Formula; Functional; Energy from the start [eV]
Si: the Si(001) surface with 2 As, 1 P and 1 H added, structure 9a0bad; PBEsol; 0.53